Calculated properties

HSE06 hybrid DFT predicts that CaGaON (space group Pca21) has a net spin moment of 0.00 Bohr magnetons per atom. GGA-PBEsol gives fcc Cu a net spin moment of 0.00 Bohr magnetons per atom. HSE06 hybrid DFT predicts that Li5BiS4 (space group P2/m) has a net spin moment of 0.00 Bohr magnetons per atom. r2SCAN meta-GGA gives Na3Ag3W2O6F6 (space group R-3) a net spin moment of 0.00 Bohr magnetons per atom. r²SCAN+rVV10 predicts that Sn4Se4I (space group I4/m) has a net spin moment of 0.00 Bohr magnetons per atom. r2SCAN meta-GGA predicts that Ni3Cu13 (space group Amm2) has a net spin moment of 0.00 Bohr magnetons per atom. r2SCAN meta-GGA gives α-Na2MoO4 a net spin moment of 0.00 Bohr magnetons per atom. r²SCAN+rVV10 gives NiGeSb (space group Pbca) a net spin moment of 0.00 Bohr magnetons per atom. r2SCAN meta-GGA predicts that Cu2CdSnTeSe3 (space group Cm) has a net spin moment of 0.00 Bohr magnetons per atom. r2SCAN meta-GGA gives hexagonal Laves phase LuRe2 a net spin moment of 0.00 Bohr magnetons per atom. r2SCAN meta-GGA predicts that KTi4O8 (space group I4/m) (remark: the magnetic order is undecided) has a net spin moment of 0.08 Bohr magnetons per atom. r²SCAN0 predicts that brüggenite (Ca(IO3)2·H2O) has a net spin moment of 0.00 Bohr magnetons per atom. HSEsol gives Ga4SnSe8 (space group R3m) a net spin moment of 0.00 Bohr magnetons per atom. r²SCAN+rVV10 predicts that Th2Se3 (space group Pnma) (remark: the magnetic order is undecided) has a net spin moment of 0.06 Bohr magnetons per atom. r2SCAN meta-GGA gives SrBi2Te4 (space group R-3m) a net spin moment of 0.00 Bohr magnetons per atom. r²SCAN+U predicts that Ni3O(OH)4 (space group Pnma) has a net spin moment of 0.00 Bohr magnetons per atom. r²SCAN+U gives CeMnTeO6 (space group P-31c) a net spin moment of 0.56 Bohr magnetons per atom. r²SCAN+U predicts that monoclinic W18O49 has a net spin moment of 0.00 Bohr magnetons per atom. r2SCAN meta-GGA gives Hf2Zr2O (space group Cmce) a net spin moment of 0.00 Bohr magnetons per atom. r²SCAN+rVV10 predicts that BaPdGe2 (space group Pmmn) has a net spin moment of 0.00 Bohr magnetons per atom. r2SCAN meta-GGA predicts that Cs2HfTe3O12 (space group R-3m) has a net spin moment of 0.00 Bohr magnetons per atom. HSE06 hybrid DFT predicts that ordered HgSn0.5Si0.5As2 (space group I-4) has a net spin moment of 0.00 Bohr magnetons per atom. r²SCAN+D4 predicts that Bi3AsS3 (space group R3m) has a net spin moment of 0.00 Bohr magnetons per atom. r2SCAN meta-GGA gives Sr3CrSe5 (space group P63/mcm) a net spin moment of 0.00 Bohr magnetons per atom.